DFT results

1. W substituting for Ti at the coincidence interface of C54 TiSi2(001) with Si-terminated 3C-SiC(111), one solute in every 0.59 nm², 3:7 surface cells coincident, 10.7° twist, SiC lattice strained by 1.6% and 1%, axes ordered from a (shortest) to c (longest): r2SCAN (remark: not checked against measurements; an idealized interface, with no sites tried inside the SiC) free-surface segregation energy from a substitutional site in bulk TiSi2 (negative if bound) (solute on the TiSi2 fracture surface) 0.19 eV
2. C54 TiSi2(001)/Ru(0001) coincidence interface with Mn at a substitutional Si site, interfacial solute concentration 1 atom per 0.79 nm², surface meshes matched 1:3, azimuthal rotation 29.9°, epitaxial strains in Ru of 2% and 1.4%, Miller indices for a < b < c: r2SCAN (remark: not checked against measurements; an idealized interface, with no sites tried inside the Ru; the conductor would break within itself first) free-surface segregation energy from a substitutional site in bulk TiSi2 (negative if bound) (solute on the Ru fracture surface) -0.80 eV